Calculated properties

Calculations on a cadmium-for-vanadium substitution in V2N (space group P-31m) with r2SCAN yield a Bader charge of Cd of 0.16 e, a magnetic moment of Cd of 0 μB, a relaxation volume of 7.7 Å³, a shortest Cd-N distance of 2.21 Å and a shortest Cd-V distance of 2.69 Å.

Calculations on a cadmium-for-gallium substitution complexed with a sulfur-for-nitrogen substitution in α-GaN (charge 0, atom: Cd with 3 N at 2.14 to 2.15 Å and 1 S at 2.42 Å, part of the defect) with r2SCAN yield a Bader charge of Cd (ground state) of 0.95 e.

Calculations on CdSe (space group F-43m) with r2SCAN yield a Bader charge of Cd (on the site beside 4 Se) of 0.80 e and a Bader charge of Se (on the site beside 4 Cd) of -0.80 e.

With r2SCAN, we obtain for interstitial cadmium diffusion in Mo3Si (space group Pm-3n) a Bader charge of Cd (at the transition state) of -0.59 e, a magnetic moment of Cd (at the transition state) of 0 μB, a relaxation volume (at the transition state) of 28.9 Å³, a shortest Cd-Si distance (at the transition state) of 2.18 Å and a shortest Cd-Mo distance (at the transition state) of 2.42 Å.

Calculations on Cd migration by the vacancy mechanism in Ti2CN (space group I41/amd) (an ordered alloy, on Ti's site, paired with a vacancy of Ti) with r2SCAN yield a Bader charge of Cd (at the transition state) of 0.97 e, a magnetic moment of Cd (at the transition state) of 0 μB, a relaxation volume (at the transition state) of 11.9 Å³, a shortest Cd-C distance (at the transition state) of 2.22 Å and a shortest Cd-N distance (at the transition state) of 2.23 Å.

With r2SCAN, we obtain for Cd on B's site in ZrB2 (space group P6/mmm) a Bader charge of Cd of -0.76 e, a magnetic moment of Cd of 0 μB, a relaxation volume of 17.8 Å³, a shortest Cd-B distance of 2.09 Å and a shortest Cd-Zr distance of 2.67 Å.